Crystal; Symmetry; System; Theory; Result
TaNbP2; Pmm2; Pmm2 order with 25% unlike pairs; PBE; DOS near EF (about ±0.4 eV) 0.225 states/eV per atom
GaBi; P4/nmm; -; PBE; DOS near EF (about ±0.4 eV) 0.354 states/eV per atom
MoNbTi2O8; C2/m; -3% biaxial strain in the (010) plane, other dimensions held; PBEsol; "DOS near EF (about ±0.4 eV) 0.441 states/eV per atom; electron spin polarization in an energy window around EF 16.02 %; maximum local spin moment 1.070 μB; energy difference ΔE with respect to the unstrained lattice 36.86 meV atom⁻¹; average in-plane normal stress (+ tensile, − compressive) -18.85 GPa"
Nb2WTiO8; Pm; +0.8% isotropic strain within the (001) plane; PBE; "DOS near EF (about ±0.4 eV) 0.509 states/eV per atom; average in-plane normal stress (+ tensile, − compressive) 2.139 GPa"
WMo3STe7; Pm; strained +6.75% in shear between [010] and [001]; rev-vdW-DF2; "DOS near EF (about ±0.4 eV) 0.346 states/eV per atom; energy difference ΔE with respect to the unstrained lattice 7.720 meV atom⁻¹; shear component of the stress tensor 1.208 GPa"
HfZrCrN3; P3m1; -0.75% strain applied along the [1-100] axis; PBEsol; "DOS near EF (about ±0.4 eV) 0.305 states/eV per atom; maximum local spin moment 1.964 μB; energy difference ΔE with respect to the unstrained lattice 0.867 meV atom⁻¹; σ (uniaxial, tension positive) -3.135 GPa"
TaNbMo2Al12; Pmmm; ε_biax = +3% in the (001) plane, all other strains zero; PBEsol; "DOS near EF (about ±0.4 eV) 0.420 states/eV per atom; energy difference ΔE with respect to the unstrained lattice 27.66 meV atom⁻¹; average in-plane normal stress (+ tensile, − compressive) 9.142 GPa"
PbSi5Ge6; P3m1; +1% strain applied along the [0001] axis; RPBE; "DOS near EF (about ±0.4 eV) 0.126 states/eV per atom; energy difference ΔE with respect to the unstrained lattice 0.619 meV atom⁻¹; σ (uniaxial, tension positive) 0.879 GPa"
Ta2NbN3; Imm2; -2.25% strain applied along the [010] axis; PBE; DOS near EF (about ±0.4 eV) 0.092 states/eV per atom
W2MoN3; R32; R32 ordering, 42% unlike pairs; r2SCAN; DOS near EF (about ±0.4 eV) 0.516 states/eV per atom
Hf3Nb4C3N4; Cm; -0.5% strain applied along the [010] axis; PBEsol; "DOS near EF (about ±0.4 eV) 0.335 states/eV per atom; energy difference ΔE with respect to the unstrained lattice 0.391 meV atom⁻¹; σ (uniaxial, tension positive) -2.139 GPa"
LaB12Pb; P4/mmm; -1% isotropic strain within the (001) plane; PBE; DOS near EF (about ±0.4 eV) 0.079 states/eV per atom